Simulation summary

crystal, symmetry, system, method, mean density of states in a window of roughly ±0.2 eV centred on EF [states/eV per atom]
MgSc3In, Cmcm, -, BEEF-vdW, 1.251
Nb5AlSn2, I4/mcm, "(101) surface, 6.9 Å film", HSE06, 0.554
rhombohedral dibarium nitride (Ba2N), R-3m, "(10-11) surface, 10.1 Å thin film", SOGGA, 0.556
orthorhombic AgGaSc, Immm, "(100) surface, 6.7 Å thin film", r2SCAN+D3(BJ)-ATM, 0.914